crystal & symmetry & case & method & result \\
\hline
monoclinic GeO6Ti2 & C2/c, monoclinic & - & PBEsol+DMFT & largest paramagnetic-state d-shell local moment at long times 0.000 μ_B; maximum instantaneous local moment of a d shell 1.199 μ_B \\
rutile O2V & P42/mnm, tetragonal & - & PBEsol+DMFT & largest paramagnetic-state d-shell local moment at long times 0.646 μ_B; maximum instantaneous local moment of a d shell 1.571 μ_B \\
rhombohedral Ag2Co3PdSb6 & R-3, rhombohedral & - & PBEsol+DMFT & largest paramagnetic-state d-shell local moment at long times 0.222 μ_B; maximum instantaneous local moment of a d shell 1.356 μ_B; effective mass enhancement 1.297 \\
cubic Cu & Fm-3m, cubic & substitutional Co impurity (CoCu), 6.25% Co-doped & PBEsol+DMFT & largest paramagnetic-state d-shell local moment at long times 1.084 μ_B; maximum instantaneous local moment of a d shell 1.617 μ_B \\
rhombohedral FePt4 & R-3m, rhombohedral & - & PBEsol+DMFT & largest paramagnetic-state d-shell local moment at long times 2.738 μ_B; maximum instantaneous local moment of a d shell 2.924 μ_B \\
monoclinic GeTe6Ti & C2/m, monoclinic & - & PBEsol+DMFT & largest paramagnetic-state d-shell local moment at long times 0.065 μ_B; maximum instantaneous local moment of a d shell 1.580 μ_B \\
monoclinic Au3In3Ni4 & P2/m, monoclinic & - & PBEsol+DMFT & largest paramagnetic-state d-shell local moment at long times 0.104 μ_B; maximum instantaneous local moment of a d shell 0.973 μ_B; effective mass enhancement 1.422 \\
chalcopyrite As2GeMg & - & Co replacing Mg (CoMg), substituted fraction x = 1/8 & PBEsol+DMFT & largest paramagnetic-state d-shell local moment at long times 2.815 μ_B; maximum instantaneous local moment of a d shell 2.872 μ_B \\